VO2F (Pnma), electrons by HSE06+SOC → Seebeck coefficient S at T = 900 K and doping concentration 1e+18 cm⁻³ -847 μV/K, Seebeck coefficient S at T = 900 K and doping concentration 1e+19 cm⁻³ -649 μV/K, Seebeck coefficient S at T = 900 K and doping concentration 1e+20 cm⁻³ -451 μV/K, Seebeck coefficient S at T = 900 K and doping concentration 1e+21 cm⁻³ -255 μV/K
MgPd2PtO6 (Cmmm), electrons by r2SCAN+SOC (remark: The undoped crystal's own electrons and holes change the coefficient by 10 μV/K or more up to 10²⁰ per cm³ at 300 K, up to 10²¹ at 600 K and up to 10²¹ at 900 K, and the second set's often at heavier doping and lower temperature too. Those values, of which some even have their sign reversed, hang on the gap, and on giving electrons and holes the same relaxation time. r2SCAN usually makes a gap too narrow. HSE06 gives these bands a gap of 0.32 eV) → maximum S²σ/τ at 300 K 10 ×10¹⁰ W/(m K² s), maximum S²σ/τ at 600 K 14 ×10¹⁰ W/(m K² s), maximum S²σ/τ at 900 K 2.2 ×10¹⁰ W/(m K² s)